Q: What does r²SCAN give for PaGeO4Cl in C2/m?
A: The formation energy is -2.7 eV/atom.

Task: estimate the r2SCAN+rVV10 result for monoclinic Ba2 Sb3 Zn2 in C2/m, monoclinic.
Answer: formation energy -0.8 eV/atom

Q: What does r²SCAN give for orthorhombic Cr2 Fe1 Mn1 in Pmmm, orthorhombic?
A: The formation energy is 0.2 eV/atom.

Task: estimate the r²SCAN result for orthorhombic Li1 S4 Sc1 U1 in Imma, orthorhombic.
Answer: formation energy -1.9 eV/atom

Q: What does r2SCAN+rVV10 give for orthorhombic P3 Rb2 in Fmmm, orthorhombic?
A: The formation energy is -0.6 eV/atom.

Task: estimate the r2SCAN+rVV10 result for triclinic C12H14N2O3S in P-1, triclinic.
Answer: formation energy -0.2 eV/atom

Task: estimate the r2SCAN+rVV10 result for CsPTeSe3 in C2/m.
Answer: formation energy -0.6 eV/atom

Q: What does r2SCAN+rVV10 give for rhombohedral Bi3 Pa1 Te8 Tl3 in R-3m, rhombohedral?
A: The formation energy is -0.5 eV/atom.